First-principles data

| Formula | Symmetry | Method | Formation enthalpy [eV per atom] |
|---|---|---|---|
| ordered In0.8Al0.2P | No. 160 | DFT (PBEsol) | -0.26 |